DFT results

| Formula | Space group | System | Method | Remark | Result |
|---|---|---|---|---|---|
| amorphous In-Ga-Zn oxide (In:Ga:Zn = 10:1:1) | - | O atom (bonded to 3 In; 3.05 Å from the defect) at an O vacancy holding one H (charge -1; as H on metal; the missing O was bonded to 3 In and 1 Ga; nearest metals In at 1.8 Å, Ga at 1.9 Å, In at 2.4 Å, In at 2.8 Å and In at 3.4 Å) | LAK on r²SCAN geometries | such values missed their lab check; a learned potential made the glass; it may ionize in a larger cell; metals trap two of the electrons, and in HSE06 such forms are almost never as stable as charge +1 | C_Q(¹⁷O) 4.06 MHz |
| reaction IrCp(CO)2* → Ir(CO)2* + (Cp)* on Ir(111) precovered with 7.4 O per nm² | - | A = 1.61 nm² | harmonic transition-state theory on optB88-vdW//rev-vdW-DF2 | the same calculation in rev-vdW-DF2 missed its lab check on clean surfaces' barriers; the barrier may be far too high, as the path may not begin at the reactant's lowest pose; DFT didn't follow the whole path; may be too fast, as any rise to the separated fragments isn't counted | decadic logarithm of the forward rate coefficient in s⁻¹ at 200 °C -0.2; decadic logarithm of the forward rate coefficient in s⁻¹ at 300 °C 2.1; decadic logarithm of the forward rate coefficient in s⁻¹ at 400 °C 3.7; decadic logarithm of the reactive sticking coefficient at 300 °C in the absence of blocking by the layer 0.0 |
| bare Mo(110) | - | surface Mo atom (bonded to 10 Mo, and to Cl and Al of the adsorbate; 0.1 Å above the adsorbate-free surface's top heavy atom) beside intact adsorbed AlMeCl2, coverage 0.89 per nm² | r²SCAN+rVV10 | at best metastable, as a reacted form is lower | minimum Mo–Mo bond length 2.69 angstrom; length of the longest molybdenum–molybdenum bond 3.16 angstrom; interatomic distance of the Mo-Cl bond (substrate to adsorbate) 2.54 angstrom; interatomic distance of the Mo-Al bond (substrate to adsorbate) 2.95 angstrom |
| cubic Sc2O3 | Ia-3 | N on O's site next to Zr on Sc's site, charge 0, on the Sc site with 6 O at 2.08 to 2.16 Å, atom: O with 1 Zr at 2.09 Å and 3 Sc at 2.13 to 2.20 Å, 2.1 Å from the defect | PBEsol ΔSCF on r²SCAN geometries | such values missed their lab check | O 1s core-level shift (CLS) referenced to the ideal bulk crystal 0.25 eV |
| GeSe with an amorphous structure | - | reaction Ge-Se + HCl → Ge-Cl + H-Se of one molecule with one Ge-Se bond, bond with the minimum transition-state energy among those sampled | r²SCAN on r²SCAN+rVV10 geometries | barely checked against measurements; a learned potential made the glass; probably about 0.2 eV too low, to judge by coupled cluster on molecules; the molecule may have easier ways to react; the attacked bond doesn't fully break | transition-state energy above the molecule's lowest state beside the bond 0.82 eV |
| P6_3mc GaN with a substitutional Sb_N concentration of 6.1×10²⁰ cm⁻³ (1.39% of N sites) | - | periodic neutral impurities, r2SCAN lattice of the undoped host, spin-orbit coupling neglected | LAK on r²SCAN geometries | not checked against measurements | theoretical ⟨E⟩ − E_VBM of the Sb p gap level 0.76 eV; theoretical bottom of the Sb p in-gap level, above E_VBM 0.66 eV; theoretical top of the antimony p in-gap level with respect to the valence-band top 0.87 eV; occupied fraction of the Sb p-like level inside the energy gap 100 %; Sb share of the in-gap Sb p level 37 % |
| amorphous In-Ga-Zn oxide (In:Ga:Zn = 3:2:1) | - | Ga atom (with a share of the trapped electrons; neighbours O at 1.89, 1.91 and 1.91 Å; nearest metal In at 2.68 Å; 1.81 Å from the defect) at an O vacancy holding one H (charge -1; as H on metal; the missing O was bonded to 1 In, 2 Ga and 1 Zn; nearest metals Ga at 1.8 Å, In at 1.9 Å, Ga at 2.3 Å, Zn at 2.3 Å and Ga at 3.5 Å) | r²SCAN ΔSCF | not checked against measurements; a learned potential made the glass; metals trap two of the electrons, and in HSE06 such forms are almost never as stable as charge +1; without the cell's charged background, about 0.2 eV higher per unit of positive charge | Ga 2p chemical shift in binding energy, referenced to the average of all Ga sites in the defect-free film -0.28 eV |
| a-GaZnO (Ga:Zn = 1:2) | - | Ga atom (bonded to 4 O; 3.47 Å from the defect) at an O vacancy (charge 0; the missing O was bonded to 1 Ga and 2 Zn; nearest metals Zn at 1.3 Å, Ga at 1.6 Å, Zn at 1.7 Å, Zn at 3.4 Å and Ga at 3.5 Å) | DFT-r2SCAN | such values missed their lab check; a learned potential made the glass | C_Q(⁷¹Ga) -17.6 MHz; quadrupole asymmetry parameter η 0.88 |
| AlH(acac) adsorbed on Al-terminated NiAl(100) | - | acac: acetylacetonate | RPBE//rev-vdW-DF2 | the same calculation in rev-vdW-DF2 missed its lab check | reaction energy to form it from solid aluminum and gaseous CH4, H2O and H2 3.61 eV |
| Zn2SnO4 (P4122) with Zr at 1.5×10²¹ cm⁻³ on 6.25% of Zn sites | - | neutral impurity under periodic boundary conditions, site surrounded by 6 O, site-symmetry group 2, cell held at the undoped r2SCAN lattice, without spin-orbit coupling | TASK on r²SCAN geometries | not checked against measurements; another form is close in energy, and other methods may prefer it | electron Fermi energy (E_F − E_c) from the unperturbed host band structure at the same carrier concentration 1.801 eV; rigid-band density of states at the Fermi level of the undoped host at the same electron concentration 3.8e+21 per eV per cm³ |
| RuSi | Pm-3m | He migration by the interstitial mechanism, at the highest saddle for diffusion in three dimensions, He next to 2 Ru and 3 Si | DFT-r2SCAN | - | lower vibrational energy ħω of He perpendicular to the migration path (host atoms fixed) 70 meV; ħω of He (stiffer of two modes perpendicular to the path, fixed host) 87 meV |
| Mg substituting for one Si atom 4.5 Å below the Si-terminated (10-11) surface of MoSi2 in its hexagonal form | - | - | rev-vdW-DF2 | this method missed its lab check on pure metals | substitutional energy of Mg at the Si site (μ_Mg and μ_Si from the pure solids) 1.26 eV |
| monoclinic ZrO2 | P21/c | C-N pair (C_O–N_O), charge +2, spin 1/2, on the O site with 3 Zr at a mean 2.09 Å and the O site with 3 Zr at a mean 2.09 Å, about C1 symmetry, nucleus: Zr with 6 O at 2.04 to 2.29 Å and 1 C at 2.41 Å, 2.41 Å from the atom with the most spin | DFT-HSE06 | hardly checked against measurements for such a metal; much of the isotropic part may be the PAW potential's error; the isotropic part is numerically unsure by about 3 MHz; the orbital term is left out, and may be large; the isotropic part lacks core polarization | ⁹¹Zr hyperfine interaction tensor eigenvalue closest to zero -18.1 MHz; A(⁹¹Zr) principal value (middle in magnitude) -18.9 MHz; zirconium-91 principal hyperfine coupling (largest in magnitude) -33.7 MHz |
| AlTiN2 | I41/amd | sulfur trapped by the nitrogen vacancy, S environment Al_3Ti_3N_2 | DFT-r2SCAN | - | smallest ħω of the three localized S modes in a rigid host lattice 48 meV; S vibrational energy ħω (middle of three modes, frozen host lattice) 55 meV; vibrational quantum hν of S in a rigid host (stiffest of three modes) 60 meV |
| Na2Si2O5 with an amorphous structure | - | one N2 molecule, at one cell's bottleneck, in a ring of 4 Na, 3 Si and 7 O atoms, centred 1.28 Å from the nearest atom of the undisturbed glass, closest contact N to Na 2.48 Å, at the transition state | r²SCAN+rVV10 | a learned potential made the glass; bonds of the glass change; a lower path may be missing | harmonic wavenumber ν̃ of the highest-frequency guest mode in a rigid glass matrix 2470 1/cm; rigid-host harmonic frequency ω of guest mode 2 (in descending order of frequency) 280 1/cm; 3rd highest harmonic eigenfrequency of the guest with the glass immobilised 250 1/cm; 4th highest guest harmonic frequency in the frozen-host approximation 210 1/cm; 5th highest guest harmonic frequency in the frozen-host approximation 140 1/cm |
| reactant complex of the gas-phase ligand exchange Ti(N(CH3)2)3Cp + Zn(C2H5)2 → Ti(N(CH3)2)2(C2H5)Cp + Zn(N(CH3)2)(C2H5) | - | multiplicity: singlet | ωB97M-V//ωB97X-D3(BJ) | not checked against measurements | H(298 K) − ΣH(free reactants, 298 K) -41.4 kJ/mol |
| A-type La2O3 | - | Fe replacing La, charge +3, spin 2, about C1 symmetry, nucleus: O with 1 Fe at 1.73 Å and 3 La at 2.65 to 2.79 Å, 1.73 Å from the atom with the most spin | r²SCAN on HSE06 geometries | this charge is never the stable one; a lower, rearranged state exists; in a test radical the isotropic part was over 25% off the all-electron value | ¹⁷O A_iso -12.0 MHz; ¹⁷O anisotropic hfi parameter (A∥ − a)/2 -5.02 MHz |
| amorphous InGaZnO4 generated with a cooling rate of 270 K/ps | - | O atom (neighbours Zn at 1.94 Å (which has 4 O), Zn at 2.05 Å (4 O), In at 2.07 Å (5 O), Zn at 2.13 Å (4 O); 1.94 Å from the defect) at an O vacancy (charge +2; the missing O was bonded to 1 In, 1 Ga and 1 Zn; nearest metals Zn at 1.9 Å, In at 2.2 Å, Zn at 2.5 Å, Ga at 3.1 Å and Zn at 3.4 Å) | r²SCAN with a full core hole | such values missed their lab check; a learned potential made the glass; includes a lasting rearrangement of the glass | O K-edge absorption onset shift relative to the same atom without the defect 0.33 eV; O K-edge XAS spectral centroid relative to that of the same atom in the absence of the defect 0.60 eV |
| WF6 adsorbed on GaN(10-10), with one NH2 on each top Ga and one H on each top N | - | coverage 1.01 per nm², intact | rev-vdW-DF2//r²SCAN+rVV10 | not checked against measurements; a bond of the surface opens | E_slab+ads − E_slab − E_ads,free -1.23 eV |
| N dangling bond backed by three Ga, with the N replaced by S, near the SiO2/polar Al0.25Ga0.75N interfaces | - | N-face Al0.25Ga0.75N(000-1)/SiO2, interface no. 2, 1.1 Å on the Al0.25Ga0.75N side | DFT-HSE06 | one site in one model; one charge is only metastable; the carrier is trapped on other atoms nearby; this method missed its lab check | trap energy E_T − E_V for the +2/+1 transition, with respect to the Al0.25Ga0.75N valence band -0.17 eV |
| a-InZnO (In:Zn = 1:5) | - | O atom (bonded to 4 Zn; 2.97 Å from the defect) (the lower in coupling of 2 such) at an O vacancy holding one H (charge +1; as H on metal; the missing O was bonded to 4 Zn; nearest metals Zn at 1.9 Å, Zn at 2.0 Å, Zn at 2.0 Å, Zn at 2.6 Å and In at 3.0 Å) | LAK on r²SCAN geometries | such values missed their lab check; a learned potential made the glass; the sign means little, as η is near 1 | C_Q(¹⁷O) -1.40 MHz |
| sphalerite ZnTe | - | N replacing Te, charge state -1, free-carrier scattering neglected, defect concentration 1 × 10²⁰ cm⁻³ | r²SCAN + T-matrix and Boltzmann transport | this method missed its lab check on dopants that give free carriers; the defect's scattering is probably a little low | lattice thermal conductivity at room temperature with defect scattering from force-constant changes only 13.3 W/(m·K) |
| hydroxylated anatase TiO2(001) slab with 4.7 terminally bound OH per nm² of surface | - | Si atom (in Cl5Si2; bonded to 2 Cl and Si, and to O of the surface) of the adsorbed product of the step O-H* + Si2Cl6 → O-Si(SiCl3)Cl2* + HCl (SiCl3 = trichlorosilyl), adsorbate coverage of 0.78 per nm² | r²SCAN ΔSCF on r²SCAN+rVV10 geometries | its lab check passed, but had no case like this; the real surface's full reconstruction is left out; the product may have lower forms | E_B(Si 2p3/2) (adsorbate-free surface E_vac = 0, calibrated to one experimental line) 107.75 eV |
| reaction TiCpCl3* → TiCpCl2* + Cl* on Si-terminated C54-TiSi2(111) precovered with 8.8 Cl per nm² | - | A = 1.36 nm² | RPBE//rev-vdW-DF2 | the layer has a lower arrangement that the search missed; the surface itself rearranges; counts from the reactant's rearranged layer; the top may be too high, as its layer is in a higher form than the reactant's; the search may have missed a lower arrangement of the layer; may include a further rebuilding of the surface; no saddle, and the path may rise further | peak energy of the proposed reaction pathway with respect to the gaseous reactant 3.36 eV |